Computed values

amorphous SiO$_{2}$ surface model (OH coverage = 4.1 nm⁻²), band of the antisymmetric C-H stretch of CH2 bonded to C and Si (mixed with the antisymmetric C-H stretch of CH2 bonded to two C; one mode per cell) at the reacting site after the step O-H* + O-Si(nPr)Cl2* → (O)2Si(nPr)Cl* + HCl (earlier: Si(nPr)Cl3 binds at O-H and loses Cl as HCl), 1.5 nm² per periodic cell | rev-vdW-DF2 (remark: not checked against measurements; one small patch, and a learned potential made the glass; the product may have lower forms) | infrared band strength per cell for out-of-plane polarisation 0.2 km/mol
Si(100)-2×1 saturated with one OH and one H per dimer (OH groups aligned on one side of the row), band of the Si-O stretch of O bonded to Hf and Si (mixed with the symmetric Hf-O stretch of O bonded to Hf and Si; the higher in wavenumber of 2 such; one mode per cell) at the reacting site after the step O-H* + O-HfCl3* → (O)2HfCl2* + HCl (earlier: HfCl4 binds at O-H and loses Cl as HCl), 1.2 nm² per periodic cell | rev-vdW-DF2 (remark: not checked against measurements; the product may have lower forms) | infrared band strength per cell for out-of-plane polarisation 280 km/mol
β-phase Si$_{3}$N$_{4}$ (0001) surface with areal densities of 6.0 NH$_{2}$/nm² and 6.0 NH/nm², band of the scissor of NH2 bonded to Hf and Si (3 modes per cell) at the reacting site after the step N-H* + HfI4 → N-HfI3* + HI, 1.5 nm² per periodic cell | rev-vdW-DF2 (remark: not checked against measurements; the product may have lower forms) | infrared band strength per cell for out-of-plane polarisation 6.2 km/mol
TiN(111), with a full layer of O in the places of the next N, and H on one O in three, band of the rock of CH3 bonded to Si (the 3rd highest in wavenumber of 3 such; one mode per cell) at the reacting site after the step O-H* + SiMe3(NMe2) → O-SiMe3* + HNMe2, 0.9 nm² cell | rev-vdW-DF2 (remark: not checked against measurements; an idealized termination; the product may have lower forms) | infrared band strength per cell for out-of-plane polarisation 0.0 km/mol
uncovered (110) face of molybdenum, band of the antisymmetric C-H stretch of CH3 bonded to Al (2 modes per cell) at the reacting site after the step AlMe2(OiPr) → AlMe(OiPr)* + Me*, 1.1 nm² per periodic cell | GGA-PBEsol (remark: not checked against measurements; the product may have lower forms) | infrared band strength per cell for out-of-plane polarisation 0.8 km/mol
bare α-Al2O3(0001), band of the Al-O stretch of O bonded to two Al and Hf (one mode per cell) at the reacting site after the step HfCl4 → HfCl3* + Cl*, 1.4 nm² cell | GGA-PBEsol (remark: not checked against measurements; other bonds also changed, which the equation doesn't show; the product may have lower forms; less sure, as it couples to atoms that were held; rough, from few k-points) | sum of the two in-plane components of the infrared intensity per cell 690 km/mol
amorphous InGaZnO$_{4}$ surface model (OH coverage = 6.9 nm⁻²), band of the bend of OH bonded to Ga (the higher in wavenumber of 2 such; one mode per cell) at the reacting site before the step O-GaMe2* + H2O → O-GaMe(OH)* + CH4 (earlier: GaMe3 binds at O-H and loses Me as CH4), 1.2 nm² per periodic cell | rev-vdW-DF2 (remark: not checked against measurements; one small patch, and a learned potential made the glass) | infrared band strength per cell for out-of-plane polarisation 9.5 km/mol